Ca5Ag2Si2 [Cmce] by DFT (r2SCAN) => interband contribution to ε$_{2}$ at 3 eV 8.2, interband contribution to ε$_{2}$ at 5 eV 3.9
Mg2Co5GaB2 [P4/mbm] by DFT (r2SCAN) => interband contribution to ε$_{2}$ at 3 eV 10, interband contribution to ε$_{2}$ at 5 eV 8.0
B2 plutonium arsenide by DFT (r2SCAN) => interband contribution to ε$_{2}$ at 0.5 eV 29, interband contribution to ε$_{2}$ at 0.75 eV 18, interband contribution to ε$_{2}$ at 1 eV 20, interband contribution to ε$_{2}$ at 1.25 eV 23, interband contribution to ε$_{2}$ at 1.5 eV 21, interband contribution to ε$_{2}$ at 2 eV 18
WRh$_{2}$Ir intermetallic [Cmcm] by DFT (r2SCAN) => interband contribution to ε$_{2}$ at 3 eV 44, interband contribution to ε$_{2}$ at 5 eV 11
calcium palladium germanide (Ca$_{4}$PdGe$_{3}$) [Pmm2] by DFT (r2SCAN) => interband contribution to ε$_{2}$ at 0.5 eV 14, interband contribution to ε$_{2}$ at 0.75 eV 18, interband contribution to ε$_{2}$ at 1 eV 14, interband contribution to ε$_{2}$ at 1.25 eV 13, interband contribution to ε$_{2}$ at 1.5 eV 9.4, interband contribution to ε$_{2}$ at 2 eV 13
zirconium niobium phosphide (ZrNbP) [Pnma] by DFT (r2SCAN) => interband contribution to ε$_{2}$ at 0.5 eV 61, interband contribution to ε$_{2}$ at 0.75 eV 42, interband contribution to ε$_{2}$ at 1 eV 34, interband contribution to ε$_{2}$ at 1.25 eV 28, interband contribution to ε$_{2}$ at 1.5 eV 26, interband contribution to ε$_{2}$ at 2 eV 24
MgNiRh$_{4}$Al$_{2}$ intermetallic [P4/mmm] by DFT (r2SCAN) => interband contribution to ε$_{2}$ at 0.5 eV 26, interband contribution to ε$_{2}$ at 0.75 eV 27, interband contribution to ε$_{2}$ at 1 eV 35, interband contribution to ε$_{2}$ at 1.25 eV 40, interband contribution to ε$_{2}$ at 1.5 eV 32, interband contribution to ε$_{2}$ at 2 eV 25
chromium gold gallium carbide (Cr$_{4}$AuGaC$_{2}$) [P-6m2] by DFT (r2SCAN) => interband contribution to ε$_{2}$ at 0.5 eV 48, interband contribution to ε$_{2}$ at 0.75 eV 40, interband contribution to ε$_{2}$ at 1 eV 44, interband contribution to ε$_{2}$ at 1.25 eV 45, interband contribution to ε$_{2}$ at 1.5 eV 34, interband contribution to ε$_{2}$ at 2 eV 19